At the HSE06 level, substitutional sulfur on the oxygen site paired with substitutional lutetium on the hafnium site (S_{O}–Lu_{Hf}) in m-HfO2 (lowest-energy configuration for each charge state) (remark: not checked against measurements) shows a lowest principal value of the force dipole tensor at defect charge q = +1, Fermi level at the top of the valence band (positive when it dilates the crystal) of 12.6 eV, a middle eigenvalue of the elastic dipole tensor, charge state +1, EF at the valence band maximum (positive for lattice expansion) of 17.7 eV and a largest principal value of the elastic dipole tensor in charge state +1 with the Fermi level at the VBM (positive for lattice expansion) of 24.7 eV.

According to HSEsol, Ca on Ga's site next to Cd on Ga's site in wurtzite GaN [P63mc] (in its lowest form at each charge) (remark: the spin is unsure; not checked against measurements) has a lowest principal value of the force dipole tensor at defect charge q = +1, Fermi level at the top of the valence band (positive when it dilates the crystal) of 20.1 eV, a middle eigenvalue of the elastic dipole tensor, charge state +1, EF at the valence band maximum (positive for lattice expansion) of 24.4 eV and a largest principal value of the elastic dipole tensor in charge state +1 with the Fermi level at the VBM (positive for lattice expansion) of 30.7 eV.

According to DD-r2SCAN, substitutional boron on the carbon site paired with substitutional aluminum on the silicon site (B_{C}–Al_{Si}) in 4H-SiC [P6_3mc] (lowest-energy configuration for each charge state) (remark: not checked against measurements) has a lowest principal value of the force dipole tensor at defect charge q = -1, Fermi level at the top of the valence band (positive when it dilates the crystal) of 5.7 eV, a middle eigenvalue of the elastic dipole tensor, charge state -1, EF at the valence band maximum (positive for lattice expansion) of 13.4 eV and a largest principal value of the elastic dipole tensor in charge state -1 with the Fermi level at the VBM (positive for lattice expansion) of 17.8 eV.